Task: estimate the HSE06 result for the Mg_Si-Hᵢ associate in beta-silicon nitride (P6₃/m) (spin-polarized, total moment 1 μB at charge state 0 and 0 μB at charge state -1, not the lowest-energy structure but a metastable one at charge state -1) (remark: from an extrapolated curve; such values missed their lab check).
Answer: reorganisation energy λ for q = 0, starting at the q = -1 equilibrium geometry 0.74 eV and Huang-Rhys parameter for charge state 0, from the relaxed geometry of charge state -1 9.7

Task: estimate the LAK with a full core hole on r2SCAN geometries result for an O atom (neighbours Ga at 1.83 Å (which has 4 O), Ga at 1.84 Å (4 O), Zn at 1.94 Å (4 O); 2.25 Å from the defect) at an O vacancy (charge 0; the missing O was bonded to 2 Ga and 1 Zn; nearest metals Ga at 1.4 Å, Ga at 1.7 Å, Zn at 2.3 Å, Ga at 3.1 Å and Ga at 3.1 Å) in amorphous Ga-Zn oxide (Ga:Zn = 2:1) (remark: such values missed their lab check; a learned potential made the glass).
Answer: change in oxygen K-edge X-ray absorption onset energy from that of the same atom without the defect 0.37 eV and change in oxygen K-edge X-ray absorption centroid energy from that of the same atom without the defect 0.09 eV